{"compound": "P-doped 3C-SiC (F-43m) with 3.7% of the Si sites substituted (1.8×10²¹ cm⁻³)", "system": "periodically repeated neutral dopants, lattice constants fixed at the undoped r2SCAN values, no SOC", "method": "TASK on r2SCAN geometries", "remark": "not checked against measurements", "rms electron–impurity matrix element times supercell volume at momentum transfer 0.96 Å⁻¹, 0.89 eV from the band edge [eV Å³]": 24}